indium gallium oxide (amorphous, 2 In per 1 Ga), O atom (bonded to 2 In and 2 Ga; 2.80 Å from the defect) at an O vacancy with one H 4.4 Å away (charge +1; as H on metal; the missing O was bonded to 1 In and 2 Ga; the metals nearest to the vacant site are Ga at 2.1 Å, Ga at 2.5 Å, In at 2.7 Å, In at 3.1 Å and Ga at 3.2 Å) by LAK on r2SCAN geometries (remark: such values missed their lab check; a learned potential made the glass) -> electric quadrupole coupling constant C_Q of the O-17 nucleus -1.47 MHz
gallium zinc oxide (amorphous, 2 Ga per 1 Zn), O atom (bonded to 1 Ga and 2 Zn; 2.75 Å from the defect) at interstitial H (charge -1; as H on metal; nearest metals Ga at 1.6 Å, Ga at 2.7 Å, Zn at 3.0 Å, Zn at 3.0 Å and Ga at 3.1 Å) by HSE06 on r2SCAN geometries (remark: such values missed their lab check; a learned potential made the glass; usually not the lowest form at this charge) -> electric quadrupole coupling constant C_Q of the O-17 nucleus 5.41 MHz
amorphous In-Ga-Zn oxide (In:Ga:Zn = 1:4:1), O atom (bonded to 3 Ga; 2.80 Å from the defect) at interstitial H (charge -1; as a hydroxyl; nearest metals Ga at 2.3 Å, Ga at 2.4 Å, Ga at 2.6 Å, Ga at 2.7 Å and Ga at 2.8 Å) by DFT-r2SCAN (remark: such values missed their lab check; a learned potential made the glass; metals trap two of the electrons, and in HSE06 such forms are almost never as stable as charge +1; includes a lasting rearrangement of the glass) -> electric quadrupole coupling constant C_Q of the O-17 nucleus 3.11 MHz, η_Q 0.62
amorphous mixed oxide of indium, gallium and zinc in the atomic proportions 3:2:1, O atom (bonded to 2 Ga and 1 Zn; 2.74 Å from the defect) at an O vacancy (charge +2; the missing O was bonded to 1 In, 1 Ga and 1 Zn; nearest metals Ga at 2.2 Å, In at 2.5 Å, Zn at 2.6 Å, In at 3.1 Å and Ga at 3.5 Å) by DFT-r2SCAN (remark: such values missed their lab check; a learned potential made the glass; the sign means little, as η is near 1) -> electric quadrupole coupling constant C_Q of the O-17 nucleus -5.48 MHz, η_Q 0.94
amorphous mixed oxide of indium, gallium and zinc in the atomic proportions 1:3:6, O atom (bonded to 1 In, 1 Ga and 1 Zn; 3.05 Å from the defect) at an O vacancy with one H 2.9 Å away (charge -1; as H on metal; the missing O was bonded to 1 Ga and 3 Zn; the metals nearest to the vacant site are Zn at 1.7 Å, Ga at 1.7 Å, Zn at 1.7 Å, Zn at 2.6 Å and Zn at 2.9 Å) by DFT-r2SCAN (remark: such values missed their lab check; a learned potential made the glass; metals trap two of the electrons, and in HSE06 such forms are almost never as stable as charge +1) -> electric quadrupole coupling constant C_Q of the O-17 nucleus 5.76 MHz, η_Q 0.63
amorphous In2O3, O atom (bonded to 5 In; to 4 In without the defect; 3.79 Å from the defect) at an O vacancy holding two H (charge +2; as one H on metal and a hydroxyl; the missing O was bonded to 4 In; nearest metals In at 2.1 Å, In at 2.1 Å, In at 2.4 Å, In at 2.6 Å and In at 3.5 Å) by DFT-r2SCAN (remark: such values missed their lab check; a learned potential made the glass; the sign means little, as η is near 1) -> electric quadrupole coupling constant C_Q of the O-17 nucleus -1.90 MHz, η_Q 0.91
indium zinc oxide (amorphous, 1 In per 3 Zn), O atom (bonded to 4 Zn; 3.33 Å from the defect) at an O vacancy with one H 3.9 Å away (charge -1; as H on metal; the missing O was bonded to 1 In and 3 Zn; the metals nearest to the vacant site are Zn at 1.5 Å, Zn at 1.7 Å, Zn at 1.8 Å, Zn at 2.6 Å and Zn at 2.9 Å) by DFT-r2SCAN (remark: such values missed their lab check; a learned potential made the glass; metals trap two of the electrons, and in HSE06 such forms are almost never as stable as charge +1) -> electric quadrupole coupling constant C_Q of the O-17 nucleus -1.76 MHz, η_Q 0.74
amorphous In-Ga-Zn oxide (In:Ga:Zn = 2:1:2), O atom (bonded to 1 In and 3 Zn; 3.51 Å from the defect) at an O vacancy holding one H (charge +1; as H on metal; the missing O was bonded to 1 In, 1 Ga and 1 Zn; nearest metals Ga at 1.9 Å, Zn at 2.2 Å, Zn at 2.7 Å, In at 3.0 Å and Ga at 3.7 Å) by DFT-r2SCAN (remark: such values missed their lab check; a learned potential made the glass) -> electric quadrupole coupling constant C_Q of the O-17 nucleus -2.23 MHz, η_Q 0.23
a-InGaZnO4 (cooling rate 3 K/ps), O atom (bonded to 1 In and 2 Ga; 3.52 Å from the defect) at an O vacancy (charge +2; the missing O was bonded to 2 Ga and 2 Zn; nearest metals Ga at 2.1 Å, Zn at 2.2 Å, Zn at 2.3 Å, Ga at 2.4 Å and In at 3.4 Å) by DFT-r2SCAN (remark: such values missed their lab check; a learned potential made the glass) -> electric quadrupole coupling constant C_Q of the O-17 nucleus 5.21 MHz, η_Q 0.52
amorphous mixed oxide of indium, gallium and zinc in the atomic proportions 2:3:1, O atom (bonded to 2 Ga at 1.80 to 1.86 Å), defect-free, quenched sample 4 by r2SCAN with semicore states (remark: such values missed their lab check; a learned potential made the glass) -> electric quadrupole coupling constant C_Q of the O-17 nucleus -5.18 MHz
amorphous Ga-Zn oxide (Ga:Zn = 1:1), O atom (bonded to 2 Ga and 1 Zn; 3.84 Å from the defect) at an O vacancy (charge 0; the missing O was bonded to 2 Ga and 1 Zn; nearest metals Ga at 1.2 Å, Ga at 1.6 Å, Zn at 2.1 Å, Zn at 2.8 Å and Ga at 3.2 Å) by LAK on r2SCAN geometries (remark: such values missed their lab check; a learned potential made the glass) -> electric quadrupole coupling constant C_Q of the O-17 nucleus 5.34 MHz
indium zinc oxide (amorphous, 2 In per 1 Zn), O atom (bonded to 1 In and 3 Zn at 2.00 to 2.18 Å), defect-free, quenched sample 8 by r2SCAN with semicore states (remark: such values missed their lab check; a learned potential made the glass) -> electric quadrupole coupling constant C_Q of the O-17 nucleus 2.44 MHz
gallium zinc oxide (amorphous, 5 Ga per 1 Zn), O atom (bonded to 2 Ga and 1 Zn at 1.81 to 2.09 Å), defect-free, quenched sample 8 by LAK on r2SCAN geometries (remark: such values missed their lab check; a learned potential made the glass) -> electric quadrupole coupling constant C_Q of the O-17 nucleus 4.80 MHz
amorphous In-Ga-Zn oxide (In:Ga:Zn = 1:3:2), O atom (bonded to 1 Ga and 2 Zn at 1.80 to 1.97 Å), defect-free, quenched sample 8 by r2SCAN with semicore states (remark: such values missed their lab check; a learned potential made the glass) -> electric quadrupole coupling constant C_Q of the O-17 nucleus 4.92 MHz
amorphous In-Zn oxide (In:Zn = 1:1), O atom (bonded to 2 In and 2 Zn at 2.03 to 2.20 Å), defect-free, quenched sample 7 by LAK on r2SCAN geometries (remark: such values missed their lab check; a learned potential made the glass) -> electric quadrupole coupling constant C_Q of the O-17 nucleus -2.50 MHz
indium zinc oxide (amorphous, 1 In per 5 Zn), O atom (bonded to 2 In and 2 Zn at 1.88 to 2.17 Å), defect-free, quenched sample 3 by LAK on r2SCAN geometries (remark: such values missed their lab check; a learned potential made the glass) -> electric quadrupole coupling constant C_Q of the O-17 nucleus -1.85 MHz
amorphous mixed oxide of indium, gallium and zinc in the atomic proportions 5:1:6, O atom (bonded to 2 In, 1 Ga and 1 Zn; 2.94 Å from the defect) at interstitial H (charge +1; as a hydroxyl; nearest metals In at 2.5 Å, In at 2.6 Å, In at 2.7 Å, Ga at 2.7 Å and Zn at 3.0 Å) by HSE06 on r2SCAN geometries (remark: such values missed their lab check; a learned potential made the glass; the sign means little, as η is near 1) -> electric quadrupole coupling constant C_Q of the O-17 nucleus 2.85 MHz
amorphous Ga-Zn oxide (Ga:Zn = 1:2), O atom (bonded to 1 Ga and 3 Zn; 2.87 Å from the defect) at an O vacancy holding one H (charge +1; as H on metal; the missing O was bonded to 1 Ga and 2 Zn; nearest metals Ga at 1.7 Å, Zn at 2.0 Å, Zn at 2.1 Å, Ga at 3.0 Å and Zn at 3.4 Å) by LAK on r2SCAN geometries (remark: such values missed their lab check; a learned potential made the glass) -> electric quadrupole coupling constant C_Q of the O-17 nucleus -2.50 MHz
indium zinc oxide (amorphous, 1 In per 2 Zn), O atom (bonded to 2 In and 1 Zn at 1.87 to 2.19 Å), defect-free, quenched sample 7 by LAK on r2SCAN geometries (remark: such values missed their lab check; a learned potential made the glass) -> electric quadrupole coupling constant C_Q of the O-17 nucleus -2.99 MHz
indium gallium oxide (amorphous, 1 In per 2 Ga), O atom (bonded to 1 In and 2 Ga at 1.86 to 2.32 Å), defect-free, quenched sample 6 by LAK on r2SCAN geometries (remark: such values missed their lab check; a learned potential made the glass) -> electric quadrupole coupling constant C_Q of the O-17 nucleus -4.41 MHz
indium gallium oxide (amorphous, 1 In per 5 Ga), O atom (bonded to 3 Ga; 2.44 Å from the defect) at an O vacancy holding two H (charge +2; as one H on metal and a hydroxyl; the missing O was bonded to 3 Ga; nearest metals Ga at 1.9 Å, Ga at 2.2 Å, Ga at 2.3 Å, In at 3.5 Å and Ga at 3.7 Å) by HSE06 on r2SCAN geometries (remark: such values missed their lab check; a learned potential made the glass) -> electric quadrupole coupling constant C_Q of the O-17 nucleus 4.83 MHz
indium gallium oxide (amorphous, 3 In per 1 Ga), O atom (bonded to 2 In and 2 Ga; 3.43 Å from the defect) at an O vacancy with one H 3.2 Å away (charge -1; as H on metal; the missing O was bonded to 4 In; the metals nearest to the vacant site are In at 1.8 Å, In at 1.8 Å, In at 2.4 Å, In at 3.8 Å and In at 3.8 Å) by LAK on r2SCAN geometries (remark: such values missed their lab check; a learned potential made the glass; metals trap two of the electrons, and in HSE06 such forms are almost never as stable as charge +1) -> electric quadrupole coupling constant C_Q of the O-17 nucleus -2.49 MHz
amorphous mixed oxide of indium, gallium and zinc in the atomic proportions 1:1:2, O atom (bonded to 1 Ga and 3 Zn; 3.07 Å from the defect) at interstitial H (charge -1; as H on metal; nearest metals Zn at 1.7 Å, In at 2.0 Å, In at 2.8 Å, Zn at 3.1 Å and Ga at 3.4 Å) by DFT-r2SCAN (remark: such values missed their lab check; a learned potential made the glass; usually not the lowest form at this charge) -> electric quadrupole coupling constant C_Q of the O-17 nucleus 4.67 MHz, η_Q 0.89
indium gallium oxide (amorphous, 1 In per 1 Ga), O atom (of a hydroxyl; neighbours Ga at 1.95 Å (which has 5 O), In at 2.16 Å (5 O); H at 0.975 Å; 0.98 Å from the defect) at interstitial H (charge +1; as a hydroxyl; nearest metals Ga at 2.4 Å, Ga at 2.4 Å, In at 2.8 Å, In at 2.9 Å and Ga at 3.0 Å) by HSE06 on r2SCAN geometries (remark: such values missed their lab check; a learned potential made the glass; includes a lasting rearrangement of the glass) -> electric quadrupole coupling constant C_Q of the O-17 nucleus -4.97 MHz, η_Q 0.85